Simulation summary

PET-MAD-S 1.6 (machine-learned potential) gives a Cl-for-Br substitution (Cl<sub>Br</sub>) (next to 3 Na and 3 Sn) in a sheet of sodium tin bromide (sublattice concentration 1/12) a substitution energy of -0.25 eV. DFT-LDA predicts that the (100) surface of CsRb2MgBr5 (Immm) (10.5 Å film) has an electron affinity of 2.30 eV. DFT-LDA gives La incorporated on the Y sublattice (LaY) (site 3 of 3) in ordered Mg$_{0.5}$Zn$_{1.5}$Y (P$\bar{3}$m1) (1 in 12) (remark: doubtful: it includes the strain energy of another functional's geometry) a substitution energy of 0.34 eV. HSE predicts that O substituting for N in Ti2InN (R3m) (1 in 7) (remark: doubtful: the average over energy may be far from the value at the Fermi level itself, and can even change the other way) has a DOS near E$_{F}$ (about ±0.4 eV) of 0.362 states/eV per atom. SCAN+rVV10 gives the AlBaLiF$_{6}$(11$\bar{2}$0) surface (P312) (5.1 Å film) an ionization potential (IP) of 8.41 eV. HSE gives a neutral vacancy on the Fr sublattice (VFr) (7-fold site) in Fr$_{2}$Se$_{3}$ (Cc) (30-atom cell) a calculated widest band gap in the vicinity of the Fermi level of 1.324 eV, a M$_{tot}$ per cell of 1 Bohr magnetons and a max. atomic spin moment m$_{s}$ of 0.194 Bohr magnetons. GGA-PBEsol predicts that the Cu$_{2}$UAs$_{2}$(11$\bar{2}$0) surface (P$\bar{3}$m1) (6.0 Å film) has a γ$_{surf}$ of 1.23 J/m². HISS gives Hf$_{5}$YN$_{6}$ (C2/m) a DOS near E$_{F}$ (about ±0.4 eV) of 0.257 states/eV per atom. MS0 gives a neutral Sn-on-La antisite (6-fold site) in La5Ga2Sn (I4/mcm) (32-atom cell, from the pure elements) (remark: doubtful: it includes the strain energy of another functional's geometry) a formation enthalpy of -0.71 eV. PBEsol+SOC predicts that the Cu$_{2}$UGe$_{2}$(100) surface (I4/mmm) (7.9 Å film) has a DOS near E$_{F}$ (about ±0.2 eV) of 1.563 states/eV per atom, a max. atomic spin moment m$_{s}$ of 2.320 Bohr magnetons and a maximum absolute local orbital moment of 3.240 Bohr magnetons. HSE gives the CdCa$_{2}$Sb$_{2}$(100) surface (Pnma) (10.7 Å film) a γ$_{surf}$ of 0.41 J/m². r²SCAN predicts that the barytocalcite Ba$_{0.5}$Ca$_{0.5}$CO$_{3}$(010) surface (5.2 Å film) has a calculated direct gap E$_{g}$,dir of 4.662 eV. optB86b-vdW predicts that the Bi$_{2}$AuSb(11$\bar{2}$0) surface (R$\bar{3}$m) (10.7 Å film) (remark: doubtful: it includes the strain energy of another functional's geometry) has a γ$_{surf}$ of 0.61 J/m². r2SCAN+rVV10 predicts that the Ni$_{3}$Ru$_{4}$(001) surface (C2/m) (22.8 Å film) has a γ$_{surf}$ of 3.16 J/m². GGA-PBEsol predicts that the neutral Cu interstitial (Cu$_\text{i}$) in antiperovskite Na$_{3}$TeH (40-atom cell, from the pure elements) (remark: doubtful) has a formation enthalpy of 2.78 eV. r²SCAN gives Sr<sub>6</sub>LiMgIn<sub>4</sub> (C2/m, No. 12) a ΔE$_{f}$ of -0.39 eV/atom. BLYP predicts that the RhIrBaP$_{2}$(100) surface (I$\bar{4}$m2) (3.9 Å film) (remark: doubtful: the cells may differ in a second way, such as a distortion that only some of them made, so their differences needn't come from the stated change) has an E$_{vac}$ − E$_{F}$ of 4.07 eV. CAM-B3LYP gives a neutral O interstitial in LuH3 (P-3c1) (24-atom cell) a calculated widest band gap in the vicinity of the Fermi level of 4.526 eV and a calculated electronic gap between occupied and empty levels of 4.526 eV. HSE gives the Zn$_{2}$NiSc$_{3}$(101) surface (P4/mmm) (12.3 Å film) a calculated band gap E$_{g}$ of 0.00 eV. r²SCAN predicts that a neutral vacancy on the Hg sublattice (VHg) (site 2 of 2) in Hg$_{2}$Cd$_{4}$Se$_{3}$Te$_{3}$ (Pm) (24-atom cell) has a calculated widest band gap in the vicinity of the Fermi level of 0.634 eV and a calculated electronic gap between occupied and empty levels of 0.000 eV. HSE gives TcSr$_{2}$O$_{4}$ (I4/mmm) (remark: doubtful: it includes the strain energy of another functional's geometry) a ΔE$_{f}$ of -2.33 eV/atom. r²SCAN predicts that Pt substituting for Ag in Au6Ag2Zn3 (C2/m) (1 in 6) (remark: doubtful) has a DOS near E$_{F}$ (about ±0.4 eV) of 0.255 states/eV per atom. r²SCAN predicts that the ZnIrMnTi(110) surface (F$\bar{4}$3m) (8.5 Å film) (remark: doubtful) has a DOS near E$_{F}$ (about ±0.2 eV) of 0.408 states/eV per atom, a spin polarisation in the vicinity of the Fermi level of 22.70 % and a max. atomic spin moment m$_{s}$ of 4.087 Bohr magnetons. r²SCAN gives the (110) surface of RbKCl2 (Fm-3m) (5.4 Å film) an electron affinity of 0.81 eV.